DFT results

With r²SCAN, we obtain for Be1 Mn2 (space group #140) a volume of 11.4 Å³ per atom.
Calculations on C2 Cr1 Mn4 (space group #15) with r²SCAN yield a formation energy of -0.01 eV per atom.
Calculations on Cr2 Ir1 Se5 (space group #6) with r2SCAN+rVV10 yield a density of 7.33 g/cm³, an energy above competing phases of 57 meV/atom, a cohesive energy of 4.19 eV/atom and a states at Fermi level of 0.21 per eV per atom.
Calculations on Ca1 Mn2 Si2 (space group #139) with r²SCAN yield a calculated band gap of 0.00 eV.
Calculations on a (112)-oriented Nb1 Ti2 V1 surface (space group #44) with r²SCAN yield a surface energy of 2.11 J/m².
Calculations on B1 Sc1 W4 (space group #63) with r²SCAN (remark: the magnetic order is undecided) yield a largest atomic moment of 0.72 μB, a magnetisation of 0.08 T, a size of the spin polarisation at Fermi level of 2 % and a lead of parallel spins over the best other order of 0.0 meV per magnetic atom.
Calculations on Cu1 O4 Ru1 (space group #14) with r2SCAN+rVV10 yield a density of 6.32 g/cm³, a cohesive energy of 4.60 eV/atom and a states at Fermi level of 0.562 per eV per atom.
Calculations on Ir1 O12 W3 Y1 (space group #148) with r²SCAN yield a density of 5.09 g/cm³, an energy above competing phases of 73 meV/atom and a cohesive energy of 6.37 eV/atom.
Calculations on N1 Ni1 Ti5 (space group #129) with r²SCAN (remark: the magnetic order is undecided) yield a largest atomic moment of 0.27 μB, a magnetisation of 0.00 T, a size of the spin polarisation at Fermi level of 0.00 % and a lead of parallel spins over the best other order of -1 meV per magnetic atom.
With HSE06, we obtain for Be1 Cd2 Te3 (space group #36) a net magnetic moment of 0.00 μB per atom.
Calculations on Ga3 La1 O6 (space group #62) with r²SCAN yield a density of 5.84 g/cm³, an energy above competing phases of 95 meV/atom and a cohesive energy of 5.38 eV/atom.
Calculations on cubic Laves phase ScIr2 with r²SCAN yield a shear modulus of 107 GPa and a Young's modulus of 279 GPa.
With r²SCAN, we obtain for AlB3O6 (space group C2/c) a density of 3.54 g/cm³, an energy above competing phases of 99 meV/atom and a cohesive energy of 6.58 eV/atom.
With r²SCAN, we obtain for Ca1 Mn1 P2 Zn1 (space group #10) a shear modulus of 49 GPa and a Young's modulus of 120 GPa.
Calculations on H8 Ir2 O6 Th5 (space group #139) with r2SCAN+rVV10 yield a volume of 11.6 Å³ per atom.
Calculations on I4 K1 P3 (space group #2) with r²SCAN yield a shear modulus of 3 GPa and a Young's modulus of 9 GPa.